Computed values

Crystal & Symmetry & Method & Result \\
\hline
triclinic RbSbOF4 & P-1 & r²SCAN & calculated bandgap energy 4.2 eV \\
triclinic Na2FeO3 & P-1 & r2SCAN+U & volumetric mass density 3.84 g/cm³ \\
rhombohedral Li2Sr2Te3 & R-3m & PBE & volumetric mass density 4.29 g/cm³; E_hull (compound itself excluded from the hull) 2 meV/atom; cohesive energy per atom 3.40 eV/atom \\
HfMoO4(TeO3) & P3 & r2SCAN+D4 & frequency of the softest optical mode at the Brillouin-zone center -19 cm-1; highest zone-centre vibrational frequency including the LO shift 993 cm-1 \\